Calculated properties

| crystal | symmetry | theory | result |
|---|---|---|---|
| MgSc2HfN4 | P2/m | PET-OMAD-S (machine-learned potential) | minimum optical phonon frequency ω_min at the Γ point (imaginary modes negative) 136.8 1/cm |
| TaMo₂Si₆ | C222, no. 21 | HISS | density of states within about 0.2 eV of the Fermi energy 0.221 states/eV per atom |